Compound & System & Method & Remark & Result \\
\hline
zincite (ZnO) & rhenium at the zinc position ($\mathrm{Re_{Zn}}$), M$_{tot}$ = 2 μ_B at q = +3, M$_{tot}$ = 3 μ_B at q = +2 & DD-r²SCAN & - & mass-weighted displacement ΔQ between the charge states (+3/+2) 3.99 amu^½ Å; largest displacement of an atom between the charge states (+3/+2) 0.23 Å \\
reaction Rh(Me-amd)(CO)2* → Rh(CO)2* + Me-amd* on Rh(111) precovered with 10.2 H per nm² & 1.57 nm² cell, Me-amd: N,N'-dimethylacetamidinate & harmonic transition-state theory on optB88-vdW//rev-vdW-DF2 & the same calculation in rev-vdW-DF2 missed its lab check on clean surfaces' barriers; the barrier may be far too high, as the path may not begin at the reactant's lowest pose; DFT didn't follow the whole path; may be too fast, as any rise to the separated fragments isn't counted & log10 of the reaction probability per collision from the gas (300 °C, if the layer doesn't block it) 0.0 \\
O vacancy decorated with 2 H atoms near the (001) interface of monoclinic HfO$_2$ on amorphous SiO$_2$ & d = 0.7 Å from interface 1 into m-HfO$_2$ & HISS & one site in one model; the same calculation in HSE06 missed its lab check & transition level above valence band of monoclinic HfO2 (+2/0) 4.40 eV; transition level above valence band of monoclinic HfO2 (0/-1) 6.28 eV; transition level above valence band of monoclinic HfO2 (-1/-2) 6.31 eV \\
reaction Cu(cyclo[CH2CH2CHCHCH2CHCHCH])(hfac)* → Cu(hfac)* + cyclo[CH2CH2CHCHCH2CHCHCH]* on Al/Cu-terminated θ-CuAl2(101) & hfac: hexafluoroacetylacetonate & RPBE//rev-vdW-DF2 & a bond is so stretched that an adsorbate may be little more than its pieces & activation barrier from the adsorbed reactant 0.10 eV \\
pristine Mo(110) & band of the rock of CH3 bonded to Mo and Si (the 3rd highest in wavenumber of 3 such; one mode per cell) at the reacting site after the step SiMe3(NMe2) → SiMe3* + NMe2*, lateral cell size 1.1 nm² & DFT (PBEsol) & such values missed their lab check in r2SCAN+rVV10; the product may have lower forms & harmonic wavenumber 674 cm-1 \\
gaseous TiCp(NMe2) & name: (cyclopentadienyl)(dimethylamido)titanium & CCSD(T)//ωB97X-D3(BJ) & not checked against measurements & vertical ionization energy 5.84 eV; adiabatic ionization energy (the cation is rearranged) 5.56 eV \\
SiH3SiHSiH3 adsorbed on Si-terminated MnP-type RhSi(011) (axes b < a < c) precovered with 4.4 CH2CHCH2 per nm² & simulation cell of 1.58 nm² in the surface plane & rev-vdW-DF2 & this method missed its lab check on clean surfaces; the layer rearranges into a higher form than its reference, and a lower one may exist; a pose with a barely broken bond is lower; an adsorbed state may be short-lived; an adsorbate has partly split & change in adsorption energy from the clean surface (positive if weaker) 1.54 eV \\
a shorted capacitor of wurtzite AlN (0001) between W(110) electrodes & 8 cation planes thick, bcc W strained to fit the film, abrupt single-domain model, polarized from bottom to top, with one N vacancy in the layer of cation plane 6 from the bottom, one per 42 Å², neutral cell & LDA on r²SCAN+rVV10 geometries & not checked against measurements & vacancy formation energy (relative to N2 at 0 K, uncorrected) 5.58 eV \\